Computed values

Crystal; Space group; Theory; Calculated band gap [eV]
monoclinic C4H10F4GeS2; P2_1/c; GW (G0W0@r²SCAN); 7.7
Au2C2N2TeSe; P3m1; HSE06 hybrid DFT; 0.2
Nb8Mn; I4/mmm; PBEsol+DMFT; 0.0
tetragonal CsRbMnCl4Br2; I-4m2; revTPSS; 1.0